Computed values

Formula & Space group & Method & Density ρ [g/cm3] & Energy relative to competing phases [meV per atom] & N(E$_F$) [per eV per atom] \\
\hline
Na4LiCu5O6F2 & P21/m & r²SCAN+U & 4.47 & 41 & 0.10 \\